DFT results

DFT-PBEsol run on MgVO3 [Cmcm, orthorhombic], +1.6% biaxial strain in the (100) plane, other dimensions held finished: max. atomic spin moment ms = 0.761 μ_B, strain-induced change in total energy = 6.303 meV/atom, mean in-plane stress (negative in compression) = 4.402 GPa
r2SCAN+D3(BJ)-ATM run on WAl [Fd-3m, cubic] finished: density of states within about 0.4 eV of the Fermi energy = 0.293 states/eV per atom, Drude plasma energy ħω_p averaged over directions = 2.937 eV, directionally averaged resistivity–mean free path product = 33.65 10⁻¹⁶ Ω m², total energy with respect to the P4/nmm structure = 48.22 meV/atom
DFT-PBEsol run on ordered BaS0.25Se0.75 [Pmmm, orthorhombic] finished: average volume per atom = 34.3 Å³/atom
DFT-r2SCAN run on In5GaAsPSb4 [Cm, monoclinic], +0.5% uniaxial strain along [100] finished: average volume per atom = 31.3 Å³/atom
DFT-r2SCAN run on stannite-type Ag2ZnSnS4, +1% biaxial strain in the (110) plane finished: lowest optical phonon frequency at Γ (imaginary shown as negative) = 44.52 cm-1
DFT-PBEsol run on Sc3Hf2AlRh6 [Immm, orthorhombic], -3.6% biaxial strain in the (010) plane (remark: without LO-TO splitting) finished: ω_max(Γ) = 294 cm-1
DFT-r2SCAN run on Ag2CuGeS4 [I-4, tetragonal] finished: average volume per atom = 20.7 Å³/atom
DFT-PBEsol run on Ca2TeCl2 [P-3m1, trigonal] finished: average volume per atom = 27.2 Å³/atom